Computed values

Calculations on rhombohedral Zr3HfZn4O12 (space group R3) with PBE (remark: doubtful: it includes the strain energy of another functional's geometry) yield an energy of mixing from ZnZrO3 and ZnHfO3 in the R3c structure of 0.221 meV/atom.